| compound | symmetry | case | method | remark | result |
|---|---|---|---|---|---|
| the gas-phase ion-pair formation e⁻ + CoCp(C2H4)2 → CoCp(C2H4)⁻ + C2H4⁺ + e⁻ | - | - | r2SCAN-D4//ωB97X-D3(BJ) | not checked against measurements; the double hybrid and the other functionals disagree | thermochemical threshold E$_{th}$(0 K) 10.50 eV |
| diamond cubic Si | Fd-3m | Ti on Si's site, charge -1, spin 1/2, about D2d symmetry, nucleus: Si with 4 Si at 2.33 to 2.36 Å, 3.89 Å from the atom with the most spin, mean of 8 alike | DD-PBE0 on HSE06 geometries | sensitive to the k-mesh | integrated spin magnetization in the atom's Voronoi volume 0.007 electrons |
| amorphous HfO$_{2}$ surface with OH at an areal density of 6.7 nm⁻² | - | C atom (bonded to 3 H and C; the lower in binding energy of 2 such) of intact adsorbed iPrOH, surface coverage 0.84 nm⁻² | r2SCAN+rVV10 | one small patch, and a learned potential made the glass | bonded C–H distance 1.09 Å; d(C–C) 1.51 Å; height along the surface normal, measured from the adsorbate-free slab's topmost heavy atom -0.3 Å |
| zircon-type hafnium silicate | - | Mo atom occupying a Hf lattice site, using elemental reference phases for the atomic chemical potentials | rev-vdW-DF2 with HSE06 band edges | not checked against measurements | E$_{form}$ (E$_{F}$ at midgap) 7.07 eV; most stable charge state with the Fermi level at midgap 0.00 e |
| the gas-phase reaction Ru(C2H5)Cp(CO)2 + B(OH)(OSiH3)2 → Ru(OB(OSiH3)2)Cp(CO)2 + C2H6 | - | second reactant: a molecular model of boron's hydroxyl; surface modeled: silica | ωB97M-V//ωB97X-D3(BJ) | not checked against measurements | H(TS) − ΣH(isolated starting reactants) at 298 K for step 2 of 2 on the singlet path 136.5 kJ/mol |
| bare ruthenium(0001) | - | RuO4 adsorbed on a full inhibitor layer of thiophene (bound by thiophene → C4H4S*; 2.5 per nm²), 1.57 nm² periodic slab model | r2SCAN+rVV10 | not checked against measurements | molecular adsorption energy (negative if bound) -3.00 eV |
| germanium-I | - | vacancy neighboring a H interstitial defect, total magnetization (μB): 1 for q = -2, 0 for q = -3 | r²SCAN | less sure for a partly filled level; one charge would lose its carrier to a band; depends on the cell's size | configuration-coordinate difference ΔQ between the q = -2 and q = -3 equilibrium geometries 1.31 amu^½ Å; maximum atomic displacement between charge states -2 and -3 0.05 Å |
| abstraction reaction GeCl$_{2}$ + SiH$_{3}$ → GeCl + SiH$_{3}$Cl in the gas phase | - | - | r2SCAN-D4//ωB97X-D3(BJ) | - | molar reaction enthalpy Δ$_{r}$H at T = 298 K -34.6 kJ/mol |
| tetragonal (P42/nmc) ZrO2 with Sb on 12.5% of the cation sites and compensating vacancies on 3.12% of the O sites | - | stress-free, one quasi-random Zr28Sb4O62 cell | HSE06 on r2SCAN+rVV10 geometries | the same calculation in r2SCAN+rVV10 missed its lab check; the tetragonal cell is distorted, and is tetragonal only on average | ΔE relative to the polar Pca2_1 phase -21.1 meV per formula unit |
| amorphous InGaZnO$_{4}$ cooled from the melt at 3 K/ps | - | O atom (bonded to 2 In and 1 Ga at 1.86 to 2.17 Å), quenched structure 8, no defects | r²SCAN | such values missed their lab check; a learned potential made the glass | ¹⁷O NMR quadrupolar coupling parameter C_Q 5.45 MHz; asymmetry parameter η of the electric field gradient tensor 0.07 |
| phosphosilicate glass with one P to eight Si (modelled as Si32P4O74) | - | reaction Si-O + H2 → Si-H + H-O of one molecule with one Si-O bond, at one 1.63 Å bond picked for a low product, with the attacked Si bonded to 4 O, and the leaving O to 2 Si at an angle of 156° to the bond | PBE0-D3(BJ) on r2SCAN+rVV10 geometries | not checked against measurements; the glass is a bond-switching model | energy of the unreacted molecule adjacent to the bond vs. the isolated molecule and guest-free glass 0.21 eV |
| GeSe$_{2}$ in non-crystalline form | - | reaction Se-Se + HF → Se-F + H-Se of one molecule with one Se-Se bond, at one 2.31 Å bond picked as typical, with the attacked Se bonded to 1 Se and 1 Ge, and the leaving Se to 1 Se and 1 Ge at an angle of 100° to the bond, at the transition state | r2SCAN+rVV10 | a learned potential made the glass; the attacked bond doesn't fully break | imaginary frequency (rest of the glass fixed) 254 1/cm; distance between the attacked and leaving Se atoms 2.37 Å; distance from the molecule-derived F to the attacked Se site 2.07 Å; d(F_molecule–H_transferred) 1.85 Å; Se···H distance (leaving atom to transferred atom) 1.50 Å |
| model native oxide of Cu: Cu$_{2}$O(100), bridging OH coverage 5.6 per nm² | - | reaction O-H* + Ru(EtCp)2 → O-Ru(EtCp)* + EtCpH (Ru(EtCp)2 = bis(ethylcyclopentadienyl)ruthenium), lateral cell area 1.43 nm², under 10 Pa of gas | transition-state theory on r2SCAN+rVV10 | this method missed its lab check on sticking probabilities; with estimated vibrations | log10 of the net turnover frequency in s⁻¹ at 150 °C, neglecting competing reactions -15.1; log10 of the net turnover frequency in s⁻¹ at 250 °C, neglecting competing reactions -12.0; log10 of the net turnover frequency in s⁻¹ at 350 °C, neglecting competing reactions -9.8; log10 of the net turnover frequency in s⁻¹ at 450 °C, neglecting competing reactions -8.3 |
| gas-phase dissociative electron attachment e⁻ + HfCl3(OiPr) → HfCl3⁻ + OiPr | - | - | ωB97M-V//ωB97X-D3(BJ) | not checked against measurements | thermochemical threshold E$_{th}$(0 K) 4.12 eV |
| zincite (zinc oxide) | - | Cu atom occupying a Zn lattice site, spin-1 center in the +1 charge state, symmetry close to C1 | PBEsol on HSE06 geometries | - | total copper spin population 0.79 electrons; total oxygen spin population 1.05 electrons; total zinc spin population 0.16 electrons |
| [Ga(H$_{3}$SiO$_{4}$)(H$_{2}$O)$_{5}$]²⁺(aq) ⇌ [Ga(H$_{3}$SiO$_{4}$)(OH)(H$_{2}$O)$_{4}$]⁺(aq) + H⁺(aq) | - | ligand, in any protonation state: silicate | ωB97M-V/SMD//B3LYP-D4 with no outer waters and a literature proton hydration energy | this method missed its lab check; the method's mean absolute error on like measurements is 4.1 log units | −log₁₀ K$_{a}$ (T = 25 °C) -2.5; standard Gibbs energy of reaction (Δ$_{r}$G°) at 25 °C -14.5 kJ/mol |
| gaseous CoI(CO)3 | - | name: tricarbonyliodocobalt | binary-encounter-Bethe (BEB) theory on Hartree-Fock orbitals with an ωB97M-V threshold | not checked against measurements; its ionization threshold is unsure; Hartree-Fock's electronic state may differ from DFT's; a ground state's spin is unsure | rate coefficient for ionization by electron impact (Maxwell–Boltzmann distribution, k_BT_e = 2 eV) 7.2e-16 m³/s; rate coefficient for ionization by electron impact (Maxwell–Boltzmann distribution, k_BT_e = 3 eV) 4.6e-15 m³/s; rate coefficient for ionization by electron impact (Maxwell–Boltzmann distribution, k_BT_e = 5 eV) 2.4e-14 m³/s; rate coefficient for ionization by electron impact (Maxwell–Boltzmann distribution, k_BT_e = 10 eV) 1.1e-13 m³/s |
| zincblende Si$_{0.5}$Ge$_{0.5}$ | - | P atom occupying a Ge lattice site neighboring a Si vacancy, an ordered alloy, charge -2, spin 1/2, about Cs symmetry, nucleus: P with 3 Si at 2.30 Å, part of the defect, 3.66 Å from the atom with the most spin | r2SCAN on HSE06 geometries | the isotropic part lacks core polarization | ³¹P isotropic hyperfine interaction a$_{iso}$ 1.29 MHz; ³¹P anisotropic hyperfine coupling constant b (A∥ = a + 2b) -0.57 MHz |
| Al(CH$_{3}$)$_{2}$Cl$_{2}$(ads) → Al(CH$_{3}$)Cl$_{2}$(ads) + CH$_{3}$(ads) on Al$_{3}$Ti(110) with Al termination | - | - | RPBE//rev-vdW-DF2 | this method puts whole depositions too far uphill | reaction energy for separately adsorbed reactants and products -0.16 eV |
| gas-phase dissociative ionization e⁻ + SiF2(SMe) → SiF2 + SMe⁺ + 2 e⁻ | - | - | r2SCAN-D4//ωB97X-D3(BJ) | not checked against measurements | thermochemical threshold E$_{th}$(0 K) 10.99 eV |
| wurtzite GaN with Zn on 16.7% of the cation sites and Si on 16.7% of the cation sites | - | stress-free, one quasi-random Ga32Zn8Si8N48 cell, single domain | GGA-PBEsol | not checked against measurements | piezoelectric tensor element e33 0.72 C/m2; piezoelectric tensor element e31 -0.42 C/m2; piezoelectric tensor element e15 -0.29 C/m2; clamped-film piezoelectric coefficient e$_{31}$,f -0.60 C/m2 |
| 8-formula-unit anatase TiO$_{2}$ supercell with 6 Zr substituted for Ti | - | one special quasirandom structure, stress-free, space group P$\bar{1}$ | r2SCAN+rVV10 | not checked against measurements | fraction of O character at the top of the valence band 0.98; proportion of the conduction band edge derived from titanium states 0.79; proportion of the conduction band edge derived from zirconium states 0.18 |
| α-cristobalite SiO$_{2}$(101) surface with 4.9 single silanol groups per nm² | - | ordered monolayer of the silanetriol C11H26O4Si (O-H* + R-Si(OH)3 → O-Si(OH)2R* + H2O, R = 11-hydroxyundecyl), surface density 2.45 molecules per nm², 1 in each cell | BEEF-vdW on rev-vdW-DF2 geometries | not checked against measurements; the silanes aren't cross-linked | monolayer formation energy per molecule from the uncoated substrate and the vapor (negative values favorable) -1.45 eV |
| initially pristine α-MoO$_{3}$(010) after substitution of 2 F for each of 3.1 O atoms per nm² | - | in-plane supercell area: 1.29 nm2 | r2SCAN+rVV10 | a rebuilt layer, which a real surface needn't reach; the slab may be too thin | mean net atomic charge (Bader) before modification, surface Mo that gains 1 added F neighbors 2.80 e; Q$_{Bader}$ (mean, after modification) of surface Mo bonded to 1 added F 2.83 e; initial mean bond distance to back-bonded O neighbors, intact bonds, for surface Mo that takes up 1 added F 1.943 Å; mean bond distance from surface Mo carrying 1 added F to its back-bonded O neighbors, intact bonds, after modification 1.927 Å |